Calculated properties

- Ca3HfZr2N6 in C2/m: HSE06 energy of formation -1.62 eV per atom
- CoSc2As in Amm2: HSE06 (remark: doubtful: it includes the strain energy of another functional's geometry) energy of formation -0.78 eV per atom
- Na2GeSe3 in P2_1/c, substitutional P impurity at the Se site (site 2 of 3), site fraction 1/12: LDA net spin moment of the cell 1 μB, largest spin moment on one atom 0.297 μB
- HfTaTi2Se8 in Cm: rVV10 volume 23.5 Å³ per atom
- BaSrBiCl in Cm: PBEsol bulk modulus 22 GPa
- TiMnAgS4 in Imma, substitutional Zr impurity at the Ti site, site fraction 1/4: PBEsol density of states within about 0.4 eV of the Fermi level 0.469 states/eV per atom, net spin moment of the cell 0.001 μB, largest spin moment on one atom 3.059 μB
- Li2ZrF6 in P-31m: LDA calculated smallest direct gap 6.835 eV
- Ni5As in C2/m: PBEsol lowest optical phonon at the zone centre (negative if imaginary) 85.56 cm⁻¹